Calculated properties

Compound  System  Theory  Ga-Ge distance at the transition state (a bond that the reaction forms) [Å]  C-H distance at the transition state (a bond that the reaction forms) [Å]  Ga-C distance at the transition state (a bond that the reaction breaks) [Å]  Ge-H distance at the transition state (a bond that the reaction breaks) [Å]  Lower bound on the transition state's imaginary frequency [cm-1]
H-terminated Si(001)-(2×1)  reaction Ga(CH3)3(g) + H* → Ga(CH3)2* + CH4(g) (exchange with a surface group; the two bonds swap partners) at a surface Ge atom next to Si, in-plane supercell area of 2.36 nm²  r2SCAN+rVV10  2.75  1.58  2.16  1.87  1060